compound; space group; theory; shortest distance from Si to its first shell of neighbours [Å]; longest distance from Si to its first shell of neighbours [Å]
SiO2 (silica); P2_1/c; DFT (r2SCAN); 1.609; 1.614
CoInSi; P2_1/m; DFT (r2SCAN); 2.275; 2.536
SiSSe; C2/m; HSE06+D3; 2.130; 2.270
Mg3ZnSi2O8; Cm; hybrid DFT (HSE06); 1.705; 1.876